First-principles data

crystal & symmetry & case & functional & average DOS within approximately ±0.4 eV of the Fermi level [states/eV per atom] \\
\hline
Al$_{4}$Mo$_{9}$Nb$_{3}$ & #115 & neutral Mo-on-Al antisite defect (next to 10 Mo and 2 Nb), 32-atom cell & DFT (r2SCAN) & 0.494 \\